## tetragonal LiNbPt2 in P4/mmm, +1% biaxial strain in the (001) plane
DFT (r2SCAN) results
volume: 15 Å³/atom

## rhombohedral CdBi2S4 in R-3m, +0.75% uniaxial strain along [1-100]
r²SCAN+D3(BJ) results
electron effective mass: 0.24 m_e

## ZrTeFI in P1
HSE06+D3 results
volume: 25 Å³/atom

## orthorhombic Sr3Ca3Zn2 in Pmmm
PET-OMat-S (machine-learned potential) results
formation energy: -0.1 eV/atom

## tetragonal ZrNi4Au4 in I4/mmm
DFT (r2SCAN) results
density: 13.91 g/cm³
mean distance to the nearest neighbour: 2.615 Å
lattice constant a: 8.083 Å
lattice constant c: 4.070 Å
mean distance from the Ni site to its 12 nearest neighbours: 2.731 Å

## monoclinic SrPb5Te6 in C2/m, -3% biaxial strain in the (001) plane
DFT (LDA) results
calculated smallest direct gap: 0.951 eV

## monoclinic Y2Mg3Si2 in C2/m
PET-OMat-S (machine-learned potential) results
volume: 22 Å³/atom

## triclinic C16H10ZnN4O2 in P-1, -2.4% uniaxial strain along [100]
HSE06+D3 results
longest distance from H to its first shell of neighbours: 1.086 Å
mean transverse strain: 1.015 %

## Ac2SiI2 in P-3m1
TASK results
remark: doubtful
hole mass (harmonic mean over directions): 0.809 m_e

## C9H6FNO3Se in P-1
HSE12s results
calculated smallest direct gap: 3.889 eV

## La2FePdGe4 in Amm2, no spin
DFT (PBEsol) results
volume: 20 Å³/atom

## orthorhombic GaB2As2Sb in Imm2, +0.5% biaxial strain in the (100) plane
DFT (r2SCAN) results
lattice constant a: 3.625 Å
lattice constant b: 11.26 Å
lattice constant c: 5.287 Å
density: 5.587 g/cm³
mean distance to the nearest neighbour: 2.187 Å
shortest distance from B to its first shell of neighbours: 2.093 Å

## La2FeAlSe6 in Fm-3m
hybrid DFT (HSE06) results
remark: doubtful: the run may have ended in a false, metastable or unconverged electronic or spin state
calculated band gap: 0.0 eV

## orthorhombic Pb5SSe4 in Immm
DFT (r2SCAN) results
remark: doubtful
hole mass (harmonic mean over directions): 0.139 m_e

## orthorhombic ScGa2Al4P7 in Imm2
evGW@r²SCAN results
calculated band gap: 2.2 eV

## triclinic C18H10Te4 in P-1, at 3 GPa
r²SCAN+D3(BJ) results
remark: doubtful: two programs disagree under rVV10
lattice constant b: 7.028 Å